DFT (r2SCAN) gives MgAu14Ga [P4/mmm] a D_calc of 17.05 g/cm3, an E_compound − E_competing phases of 26 meV/atom, a cohesive energy E_c of 3.39 eV atom⁻¹ and a N(E_F) of 0.33 per eV per atom. DFT (r2SCAN) predicts that Sc6Ti6Ta4C15 [Im-3m] has a D_calc of 6.81 g/cm3, an E_compound − E_competing phases of 13 meV/atom, a cohesive energy E_c of 7.25 eV atom⁻¹ and a N(E_F) of 0.19 per eV per atom. r²SCAN+rVV10 gives Mg17OsS18 [P4/mmm] a D_calc of 3.16 g/cm3, an E_compound − E_competing phases of 76 meV/atom and a cohesive energy E_c of 4.19 eV atom⁻¹. DFT (r2SCAN) predicts that Mg7Ge9O24 [P2] has a D_calc of 4.47 g/cm3, an E_compound − E_competing phases of 41 meV/atom and a cohesive energy E_c of 5.10 eV atom⁻¹. DFT (r2SCAN) predicts that RbBaCaH3S [P4/nmm] has a D_calc of 3.10 g/cm3, an E_compound − E_competing phases of 17 meV/atom and a cohesive energy E_c of 3.16 eV atom⁻¹. DFT (r2SCAN) predicts that Ta3Au2B4 [Immm] has a D_calc of 15.08 g/cm3, a cohesive energy E_c of 6.69 eV atom⁻¹ and a N(E_F) of 0.33 per eV per atom. DFT (r2SCAN) gives Ti30WMo6N39 [P1] a D_calc of 6.16 g/cm3, an E_compound − E_competing phases of 19 meV/atom, a cohesive energy E_c of 6.50 eV atom⁻¹ and a N(E_F) of 0.32 per eV per atom. DFT (r2SCAN) gives CsRbCa2HfNb2O10 [Pmc21] a D_calc of 5.49 g/cm3, an E_compound − E_competing phases of 2 meV/atom and a cohesive energy E_c of 6.20 eV atom⁻¹. r²SCAN+rVV10 predicts that NiTiF8 [C2/m] has a D_calc of 3.79 g/cm3, an E_compound − E_competing phases of 71 meV/atom and a cohesive energy E_c of 4.25 eV atom⁻¹. vdW-DF-cx gives Hf2Bi2N [I4/mmm] a D_calc of 10.71 g/cm3, an E_compound − E_competing phases of 388 meV/atom and a N(E_F) of 0.38 per eV per atom. DFT (r2SCAN) gives Al3F11 [P21/c] a D_calc of 3.17 g/cm3, an E_compound − E_competing phases of 11 meV/atom and a cohesive energy E_c of 4.76 eV atom⁻¹. DFT (r2SCAN) gives Ti13B12 [Cmmm] a D_calc of 4.37 g/cm3, an E_compound − E_competing phases of 111 meV/atom, a cohesive energy E_c of 6.15 eV atom⁻¹ and a N(E_F) of 0.46 per eV per atom. DFT (r2SCAN) predicts that MnGa3Nb11WO36 [P1] has a D_calc of 5.40 g/cm3, an E_compound − E_competing phases of 80 meV/atom and a cohesive energy E_c of 6.34 eV atom⁻¹. r²SCANh predicts that PbGe51 [R3] has a D_calc of 5.45 g/cm3 and an E_compound − E_competing phases of 116 meV/atom. r²SCAN+rVV10 gives CdTe (cadmium telluride) [P4/nmm] a D_calc of 6.41 g/cm3, an E_compound − E_competing phases of 112 meV/atom and a cohesive energy E_c of 2.32 eV atom⁻¹. When CdTe (F-43m) is measured, the density is 5.849 g/cm³ and the cohesive energy is 2.2 eV per atom. DFT (r2SCAN) gives WSiP3 [R3m] a D_calc of 5.53 g/cm3, an E_compound − E_competing phases of 4 meV/atom and a cohesive energy E_c of 4.90 eV atom⁻¹.